Simulation summary

amorphous InGaZnO4 (cooled at 270 K/ps), In atom (bonded to 6 O; 3.85 Å from the defect) at an O vacancy holding one H (charge -1; as H on metal; the missing O was bonded to 1 In and 3 Zn; nearest metals In at 1.6 Å, In at 1.8 Å, Zn at 2.0 Å, Zn at 3.6 Å and In at 3.9 Å) by LAK on r2SCAN geometries (remark: such values missed their lab check, which had only other elements; a learned potential made the glass; metals trap two of the electrons, and in HSE06 such forms are almost never as stable as charge +1; includes a lasting rearrangement of the glass) -> quadrupole coupling C_Q of ¹¹⁵In 160 MHz